DFT-PBEsol gives an isolated sheet of O1 S1 Sn2 (ε_biax = -1% in plane) an average nearest-neighbor distance of 2.262 Å, a distance between the outermost atomic planes of 2.796 Å, a shortest S–X distance (X in the first shell) of 2.567 Å and a maximum distance from S to its first-shell neighbors of 2.614 Å.

WC predicts that epsilon-FeSi-type NiSi has a density of states within about 0.2 eV of the Fermi energy of 0.342 states/eV per atom.

LDA (VWN) gives ordered Ta₁.₅Nb₀.₅TiC₃ (No. 5) a density of states within about 0.4 eV of the Fermi energy of 0.319 states/eV per atom.

DFT-PBE predicts that Bi1 O3 Sc1 (No. 156) (with the lattice vectors of LuScO₃) has a shear modulus (VRH average) of 42.18 GPa, an isotropic Young's modulus in the Voigt–Reuss–Hill (VRH) scheme of 119.1 GPa, an elastic stiffness c11 of 282.5 GPa, an elastic stiffness c12 of 238.7 GPa and an elastic stiffness c13 of 190.2 GPa.

PET-OMat-S (machine-learned potential) predicts that Be12 Co1 (No. 139) has a heat of formation of -0.1 eV atom⁻¹.

DFT (LDA) gives Pt1 S4 W1 (No. 10) a cell volume per atom of 18 A^3/atom.

DFT-PBEsol predicts that an isolated sheet of Te2 V1 (ε_biax = +1% in plane) has a work function of 4.6 eV.

DFT-r2SCAN gives P3 Ta1 V1 W1 (No. 8) a cell volume per atom of 15 A^3/atom.

DFT-PBE gives Ca3 In2 (No. 127) (with the lattice vectors of Ca₃Hg₂) (remark: doubtful) a density of states within about 0.2 eV of the Fermi energy of 0.872 states/eV per atom.

DFT-PBEsol gives Ge1 Mn1 Na2 S4 (No. 121) (biaxial ε∥ = -2.4%, (110) plane) a magnetic moment of 0.0 μ_B/atom.

DFT-PBEsol predicts that As1 Ba4 Bi1 O12 Sb2 (No. 139) has a cell volume per atom of 15 A^3/atom.

PBE+U predicts that Bi1 Cr3 Li4 O8 (No. 166) has a largest atomic spin magnetic moment of 2.970 μ_B.